First-principles data

Within r2SCAN on HSE06 geometries, Si at the Ga position neighboring Li at the Ga position in wurtzite gallium mononitride (charge +1, spin 1, about C1 symmetry, nucleus: Ga with 4 N at 1.93 to 1.95 Å, 1.95 Å from the atom with the most spin) is found to have a ⁶⁹Ga quadrupole coupling constant of 11.7 MHz and an atomic spin population (Voronoi partitioning) of -0.006 electrons.

Within r2SCAN, the 13 O atoms (those within 4 Å of the defect) at an O vacancy holding one H (charge +1; as H on metal; the missing O was bonded to 3 In; nearest metals In at 2.1 Å, In at 2.2 Å, In at 2.9 Å, In at 3.7 Å and In at 3.7 Å) in amorphous multicomponent oxide with In, Ga and Zn cations in a mole ratio of 4:1:1 (remark: not checked against measurements; a learned potential made the glass; without the cell's charged background, about 0.2 eV higher per unit of positive charge) is found to have an initial-state contribution to the mean oxygen 1s binding-energy shift from the same atoms in the absence of the defect of 0.12 eV.

Within RPBE//rev-vdW-DF2, the reaction CH3CH(CH3)NH2* → CH3CH(CH3)NH* + H* on Al-terminated Ni2Al3(10-11) (remark: not checked against measurements) is found to have a surface reaction energy ΔE, each adsorbate in its own cell of -0.83 eV.

A free-standing (110) slab, 1.13 nm thick, of CoSi₂ (cobalt disilicide) (Fm3̄m) (slab of 6 atomic layers, ordered Cl adlayer (5 atoms/nm²) on the top surface) was studied in r2SCAN, where its relaxed d_1,2 (top layer = 1) equals 1.789 Å, its relaxed d_2,3 (top layer = 1) equals 1.886 Å and its relaxed d_3,4 (top layer = 1) equals 1.869 Å.

Within r2SCAN, w-ZnS:Cd with Cd at 41.7% of cation sites (zero stress, one Zn₂₈Cd₂₀S₄₈ special quasirandom structure (SQS)) (remark: not checked against measurements) is found to have a static dielectric constant perpendicular to c at fixed strain of 8.65, a static dielectric constant along c at fixed strain of 9.17, an ε∞,⊥ of 5.39 and an εzz^∞ (z ∥ c) of 5.50.

Within r2SCAN+rVV10, the band of the symmetric C-H stretch of CH3 bonded to Al (one mode per cell) at the reacting site before the step Cl* + AlMe2* → AlMe2Cl (earlier: AlMe2Cl monomer dissociates at its bond to Cl) on Rh(111) with no preadsorbed species (1.0 nm² surface cell) (remark: such values missed their lab check in r2SCAN+rVV10) is found to have a harm. freq. of 3008 1/cm, a Morse-estimated fundamental ν01 of 2879 1/cm and an ω_harm (D in place of H) of 2158 1/cm.

Within HISS, a V_As centre in the near-interface region of Al₂O₃ on cation-terminated In₀.₅Ga₀.₅As(001) (interface 1, upper (001) surface of In₀.₅Ga₀.₅As, cation-terminated, adjoining Al₂O₃: site 2.0 Å within In₀.₅Ga₀.₅As, bonded to 2 Ga + 2 In) (remark: one site in one model; a metastable level in HSE06; includes a wider rearrangement of the stack; the same calculation in HSE06 missed its lab check) is found to have an energy of the 0/-1 transition level relative to the valence-band edge of In₀.₅Ga₀.₅As of 0.74 eV.

The band of the Hf-Cl stretch of Cl bonded to Hf (mixed with the antisymmetric Hf-O stretch of OH bonded to two Hf; 2 modes per cell) at the reacting site before the step O-HfCl3* + H2O → O-HfCl2(OH)* + HCl (earlier: HfCl4 binds at O-H and loses Cl as HCl) on amorphous HfO₂ with 6.7 OH/nm² (1.2 nm² surface cell) was studied in rev-vdW-DF2 (remark: not checked against measurements; one small patch, and a learned potential made the glass; less sure, as it couples to atoms that were held), where its absolute IR intensity A per cell (E-field perpendicular to the surface) equals 40 km/mol.

Within harmonic transition-state theory on RPBE//rev-vdW-DF2, CH₃CH(CH₃)OH(ads) → CH₃CH(CH₂)OH(ads) + H(ads) on Ir(111) at a CO precoverage of 7.8 nm⁻² (supercell area of 1.03 nm²) (remark: the layer rearranges into a higher form than its reference, and a lower one may exist; may be too fast, as any rise to the separated fragments isn't counted) is found to have a log10 of the probability of reaction per impinging gas molecule at 300 °C, provided the layer does not block it of -25.9.

Within transition-state theory on rev-vdW-DF2//r2SCAN+rVV10, the etch step CHF3(g) → CF2 (near the surface, with no covalent bond to it) + F (on 2 Zr) + H (on 1 O) (CHF3 breaking its C-F bond) on unmodified (001) face of monoclinic-phase ZrO₂ (1.07 nm² supercell) (remark: not checked against measurements; other bonds change too; the surface is metastable, as it has a lower form) is found to have a log10 of the rate per empty site in s⁻¹ for gas-phase reactant at 1 Torr crossing the barrier at 25 °C of -1.2, a log10 of the rate per empty site in s⁻¹ for gas-phase reactant at 1 Torr crossing the barrier at 250 °C of 0.1, a log10 of the rate per empty site in s⁻¹ for gas-phase reactant at 1 Torr crossing the barrier at 600 °C of 1.0, a log10 k_ads→TS (s⁻¹) at 25 °C, adsorbed state as reactant of 3.0, a log10 k_ads→TS (s⁻¹) at 250 °C, adsorbed state as reactant of 7.1 and a log10 k_ads→TS (s⁻¹) at 600 °C, adsorbed state as reactant of 9.3.

The C self-interstitial neighboring antisite C on the Si sublattice in 4H-carborundum (P6₃mc) (4H polytype, charge +1, spin 1/2, on the quasi-cubic site of Si, about Cs symmetry, nucleus: C with 3 C at 1.40 to 1.52 Å, part of the defect and with the most spin) was studied in HSE06, where its ¹³C isotropic hyperfine parameter a_iso equals 110 MHz, its anisotropic ¹³C HFC A_aniso (A∥ = A_iso + 2A_aniso) equals 64.0 MHz, its atomic spin population (Voronoi partitioning) equals 0.594 electrons, its s-orbital spin population in the atom's PAW sphere equals 0.027 electrons and its p-projected spin magnetization within the atom's PAW sphere equals 0.347 electrons.

The band of the symmetric C-H stretch of CH3 bonded to Si (one mode per cell) at the reacting site after the step SiH3CH3(g) → SiH3* + CH3* (at the two atoms of one dimer (bare Si and bare Ge)) on Si(001)-(2×1) surface terminated with hydrogen except at the reaction site (2.4 nm² surface cell) was studied in PBEsol (remark: the product may have lower forms), where its mean internuclear distance r of the bonds taking part in the stretch equals 1.103 Å.

tantalum interfacial diffusion at the coincidence-lattice interface of Rh(111) against O-terminated SiO₂ α-quartz (0001) (13:4 heterointerface supercell, azimuthal angle 13.9°, misfit strain of -1.5% and -1.5% accommodated in SiO₂) was studied in RPBE (remark: the same calculation in r2SCAN missed its lab check; an idealized interface), where its energy penalty for substitutional occupancy by Ta relative to its most stable state there equals 0.00 eV and its excess energy of the Ta_Rh–V_Rh defect complex over the most favorable Ta state there equals 0.89 eV.

A surface O atom (bonded to 3 La, and to Al of the adsorbate; 0.3 Å below the adsorbate-free surface's top heavy atom) beside the adsorbed product of the step O-H* + AlCl3 → O-AlCl2* + HCl on hydroxylated hexagonal La2O3(0001), with 10.0 OH per nm² (coverage 0.83 per nm²) was studied in r2SCAN ΔSCF on r2SCAN+rVV10 geometries (remark: its lab check passed, but had no case like this; one of several forms of this termination; the surface is metastable, as it has a lower form; the product may have lower forms; a little less sure, as it converged slowly), where its O 1s binding energy (referenced to the vacuum level of the adsorbate-free surface, calibrated to one measured line) equals 532.90 eV.

Within rev-vdW-DF2, an ordered monolayer of the sulfonic acid C12H26O3S (R-SO3H → RSO3* + H*, R = dodecyl, H* on a surface anion) on bare (010) facet of the β polymorph of Ga₂O₃ (areal density 4.37 nm⁻², 3-molecule supercell) (remark: this kind of calculation missed its lab check; such tilts were far too large) is found to have an average chain tilt angle with respect to the surface normal of 36.3 deg.

The N self-interstitial neighboring Sc at the Al position in w-aluminium nitride (charge state +1, S = 1, approximately Cs symmetry) was studied in HSE06 (remark: such values missed their lab check; not corrected for spin contamination; values under 150 MHz may be the supercell's), where its DSS equals 21226 MHz and its spin-spin ZFS parameter abs(ESS) equals 15 MHz.